Simulation summary

[transition-state theory on optB88-vdW//r2SCAN+rVV10] bare TiN(100) slab, reaction Mo(PhEt)2 → C16H19Mo* + H* (by C-H scission, with the H going to the surface's N; Mo(PhEt)2 = bis(ethylbenzene)molybdenum), 1.16 nm² periodic slab, gas held at 10 Pa (remark: r2SCAN+rVV10 missed its lab check on sticking probabilities; crowded by its periodic images; with estimated vibrations): log10 of the rate constant from the adsorbed state in s⁻¹ at 250 °C = 1.7
[ωB97X-D3(BJ)] gaseous InMe(dmae)⁻, singlet, anion of: (2-dimethylaminoethoxo)(methyl)indium: In(center)–C(ligand) distance = 2.308 Å, distance between the indium and oxygen atoms = 2.191 Å, distance between the indium and nitrogen atoms = 2.837 Å, carbon–indium–nitrogen angle = 87 deg, carbon–indium–oxygen angle = 95 deg, nitrogen–indium–oxygen angle = 70 deg
[DFT-HSE06] Si, S(Si)–Ni(i) center, N↑ − N↓ equivalent to 0 μB at q = +2 and 1 μB at q = +1: (2+/1+) level relative to the valence band maximum = 0.48 eV, (2+/1+) level's depth below the conduction band minimum = 0.66 eV
[DFT-r2SCAN] 4H-SiC, C(Si)–C(Si) center, 4H polytype, charge +2, C1 symmetry, atom: the defect's C with the shorter distance to its nearest C, with 4 C as neighbours (remark: the structure may be metastable in r2SCAN; the structure changed as it relaxed; further local modes may be missing): ωE (stiffest axis, all other atoms clamped) = 869 cm-1, single-atom vibrational frequency along the axis of intermediate stiffness with all other atoms frozen = 728 cm-1, lowest vibrational wavenumber from the single-atom partial Hessian (all other atoms frozen) = 473 cm-1
[harmonic transition-state theory on RPBE//rev-vdW-DF2] reaction Hf(N(CH3)2)3(NH2)* → Hf(N(CH3)2)2(NH2)* + N(CH3)2* on Hf/N-terminated HfN(100): log10(kf/s⁻¹) at 200 °C = 2.5, log10(kf/s⁻¹) at 300 °C = 4.4, log10(kf/s⁻¹) at 400 °C = 5.8
[CCSD(T)//ωB97X-D3(BJ)] gas-phase dissociative electron attachment e⁻ + GeH3(tBu) → GeH3⁻ + tBu (remark: not checked against measurements): 0 K thermochemical limit for the reaction = 1.43 eV
[B3LYP-D4/C-PCM] third transition state in the aqueous cleavage of the B-N bond of B(OH)2-NHBH2 (a cluster model of boron nitride) by water (helped by H3PO4), 3 further explicit waters, etchant at 1 mol/L, associative path; at this point: B-N breaks: interatomic distance r(B-N) for the bond to the departing group = 1.974 Å, magnitude of the imaginary wavenumber = 270 cm-1
[HSE06 ΔSCF on r2SCAN+rVV10 geometries] clean monoclinic ZrO2(-111) surface, Si atom (in F3Si; bonded to 3 F, and to O of the surface) of reacted SiF4 (split into F3Si (on O and Zr) and F (on Zr)), coverage = 0.75/nm2 (remark: not checked against measurements; other products may be lower): Si 2p3/2 CLS relative to Si coordinated to 4 F in an isolated SiF4 molecule = -2.38 eV
[r2SCAN-D4/SMD//B3LYP-D4 with no outer waters] aqueous conversion of [Mn(HO2)(H2O)5]⁺ (octahedral, sextet, ligand bound by 1 O, protonated at O) to [Mn(H2O2)(OH)(H2O)3]⁺ (trigonal bipyramidal, sextet, ligand bound by 1 OH, protonated at O and coordinated O), balanced by liquid water; ligand, in any protonation state: peroxide (remark: not checked against measurements): standard Gibbs energy change (ΔG°, 25 °C) = 17.1 kJ mol⁻¹
[r2SCAN on r2SCAN+rVV10 geometries] amorphous Si3N4 with 4.3 NH2 and 4.3 NH per nm², O atom (in C7H6O; bonded to C, and to Si of the surface) of reacted benzaldehyde (inserted into a surface Si-N bond), coverage 0.86 per nm² (remark: one small patch, and a learned potential made the glass; the surface is metastable, as it has a lower form; other products may be lower): ground-state partial charge on O from Bader analysis = -1.39 e, Bader charge of O with the core hole (hole charge included) = -0.80 e, Bader electrons gained by the adsorbate upon core-hole creation (overestimates the charge transfer) = 0.29
[optB88-vdW//r2SCAN+rVV10] bare Pt(111), reaction MoO2Br2 → MoO2Br* + Br*, 1.07 nm² cell (remark: not checked against measurements; its electronic state is in doubt): adsorbed-product state energy with respect to the isolated reactants = -1.84 eV
[RPBE] adsorbed Mo monomer on compressively strained Ru(0001) (3%, biaxial) (remark: not checked against measurements): minimum activation energy for surface diffusion by hopping = 0.521 eV
[HSE06+rVV10 on r2SCAN+rVV10 geometries] one potassium atom on an unsupported 1T-phase HfSe2 monolayer with one selenium vacancy on the upper side (remark: the same calculation in r2SCAN+rVV10 missed its lab check; may not be converged): transition-state energy for penetration relative to the free atom = 2.69 eV, ΔETS for passing through the sheet (ref. adatom on pristine sheet) = 5.25 eV
[transition-state theory on HSE06-D3(BJ)//r2SCAN+rVV10] amorphous SiO2 with 4.1×10¹⁴ OH/cm², reaction [C5H12O2Si]H* + RuO4 → [C5H12O2Si]ORuO2(OH)* at a full inhibitor layer of trimethoxy(propyl)silane (bound by Si(nPr)(OMe)3 + H* → SiC5H13O2* + CH4O; 2.8 per nm²), 1.45 nm² periodic slab, gas held at 10 Pa (remark: not checked against measurements; an unconfirmed saddle; one patch of a glass that a learned potential made; the product can fall back, so it assumes a further step that takes 1 s; the slab has a lower form; with estimated vibrations): log10 of the site-normalized net reaction rate in s⁻¹ at 150 °C, with competing channels neglected = -3.2, log10 of the site-normalized net reaction rate in s⁻¹ at 250 °C, with competing channels neglected = -2.3, log10 of the site-normalized net reaction rate in s⁻¹ at 350 °C, with competing channels neglected = -1.7
[DFT-PBEsol] polar orthorhombic (Pca21) Hf0.5Zr0.5O2 with Y on 12.5% of the cation sites, Ge on 6.25% of the cation sites and compensating vacancies on 3.12% of the O sites, stress-free, one quasi-random Hf13Zr13Y4Ge2O62 cell, single domain, axis 1 the long one and 3 along the polarization as counted from fluorite (remark: not checked against measurements): elastic modulus C44 = 56 GPa, elastic modulus C55 = 61 GPa, elastic modulus C66 = 90 GPa
[scalar-relativistic ωB97M-V] an isolated pair of neutral P and Au atoms, lowest electronic state found, relative to the separate atoms (remark: not checked against measurements): E_int at R = 2 Å = -1.929 eV